Crystal, Space group, experiment, Functional, Remark, ρ [g cm⁻³]
Bi4Ta3O14, C2/c, -, r²SCAN, -, 9.04
Mg2GaSn2, Cmc21, -, r²SCAN, -, 5.15
Ba4YIr3O12, C2/m, -, r²SCAN, -, 7.98
6H-RbMgCl3, P63/mmc, "density 2.77 g/cm³ (6H, single crystal)", r2SCAN+rVV10, -, 2.87
Sr3MgSn6, R-3c, -, r²SCAN, -, 5.44
Mg6CrN5, P6_3/mcm, -, r²SCAN, elastically unstable, 3.00
iron platinum (FePt), I4_1/amd, "FePt (tetraferroplatinum, tetragonal, P4/mmm): density 15.16 g/cm³", r²SCAN, -, 14.9
Ti6RhAu, Pm-3, -, r²SCAN, -, 7.54
Zn4Ga2Al3, P3m1, -, r²SCAN, -, 5.59
Ca2NiPd4Ge3, P-4m2, -, r²SCAN, -, 7.19
MgTaRh2, Fm-3m, -, r²SCAN, elastically unstable, 11.2
Ba5Bi5O13, C2, -, r²SCAN, -, 7.65
bismuth(III) arsenate (BiAsO4), Pmn2_1, BiAsO4 (phase not stated): density 7.14 g/cm³, r²SCAN, -, 6.60
Fe2Ge3, R-3c, -, r²SCAN, -, 7.04
ZrPt5Zn4, P4/mmm, -, r²SCAN, elastically unstable, 14.8
Hf4NiRh, I422, -, r²SCAN, -, 13.1
La2Ni4Ga3Sn, P-4m2, -, r²SCAN, -, 7.73
La2NiPd4As3, P-4m2, -, r²SCAN, -, 8.60
ordered BaMg0.5Zn0.5Bi2, I-4m2, -, r2SCAN+rVV10, -, 7.61
Pd2AgZn5, I4/mmm, -, r²SCAN, elastically unstable, 9.32
BiAlGeO5, C2/c, -, r²SCAN, -, 6.85
Sr2InTaO6, I4/m, -, r²SCAN, -, 7.01
Ba2Pt3AuSb4, P-4m2, -, r2SCAN+rVV10, -, 10.5
ordered BaMg2Sn1.5Ge0.5, P-4m2, -, r²SCAN, -, 4.70
CuGaZrSe3, Cmcm, -, r²SCAN, -, 5.78
CuCoAlO4, P4_122, -, r2SCAN+U, -, 5.17
La5Pd2In, I4/mcm, -, r²SCAN, -, 7.08
Sm2CF2, P-3m1, -, r²SCAN, 4f levels left out, 7.31
Ca2Ni4InSn3, P-4m2, -, r²SCAN, -, 6.62
Mg4InSn4, I4/m, -, r²SCAN, -, 5.24
La2Mg2Rh4B, I4/mmm, -, r²SCAN, elastically unstable, 7.68
MnRh3Al4, Pmmm, -, r²SCAN, -, 7.33